[DFT (r2SCAN)] Li1 O14 P4 Ru2 (space group P-1): electric field gradient (EFG) V_zz at lithium nuclei = -0.27 ×10²¹ V/m², asymmetry parameter of the electric field gradient at Li = 0.29, absolute value of eQV_zz/h at the lithium nucleus = 0.258 MHz, highest pure quadrupole resonance frequency of lithium = 0.131 MHz
[DFT (r2SCAN)] Sc2RhIn (space group P4/mmm) (remark: metallic, and in good metals electrons carry most of the heat): bulk-to-shear modulus ratio = 2.52, longitudinal speed of sound = 4.69 km/s, shear sound velocity = 2.39 km/s, average acoustic velocity = 2.68 km/s, Debye temperature T_D = 296 K, minimum lattice thermal conductivity = 0.73 W m-1 K-1
[DFT (r2SCAN)] In1 Mg2 Sn2 Sr1 (space group P-3m1): DOS at E_F with SOC = 0.42 per eV per atom
[r2SCAN+rVV10] SrHgPaCl6 (space group P-31c): saturation magnetisation μ_0M_s = 0.036 T
[DFT (r2SCAN)] Sc3Ru2RhGa3 (space group P-62m): shortest Rh–Ga distance = 2.59 Å, shortest Ru–Ga distance = 2.62 Å, shortest Sc–Ru distance = 2.77 Å
[r2SCAN+U] Fe3Cr2Sn(PO4)6 (space group P1): average Bader volume of Fe = 7.6 Å³, average Bader volume of Cr = 10.2 Å³, average Bader volume of Sn = 9.5 Å³, average Bader volume of P = 2.8 Å³, average Bader volume of O = 15.1 Å³
[DFT (r2SCAN)] Ag6 La1 Sr2 (space group P6/mmm): ħω_p = 3.73 eV, RMS Fermi velocity = 5.10 ×10⁵ m/s, product of resistivity and mean free path = 19.8 ×10⁻¹⁶ Ω m², smallest principal plasma frequency = 3.15 eV, Drude plasma energy (maximum over directions) = 3.98 eV, resistivity–mean free path product along the best axis = 17.9 ×10⁻¹⁶ Ω m²
[DFT (r2SCAN)] Ag1 Au4 Pd1 (space group P-1): electric field gradient (EFG) V_zz at palladium nuclei = -1.40 ×10²¹ V/m², asymmetry parameter of the electric field gradient at Pd = 0.35, absolute value of eQV_zz/h at the palladium nucleus = 22.4 MHz, highest pure quadrupole resonance frequency of palladium = 6.56 MHz, electric field gradient (EFG) V_zz at silver nuclei = 2.17 ×10²¹ V/m², asymmetry parameter of the electric field gradient at Ag = 0.27